We ran PET-OMAD-S (machine-learned potential) on HfNb3Ru2Zn2 (space group I4mm) (remark: doubtful: the cell and its end members may not have kept one structure) and found that its ΔE_mix vs. P4/mmm Hf₂RuZn and P4/mmm Nb₂RuZn is 35.93 meV per atom.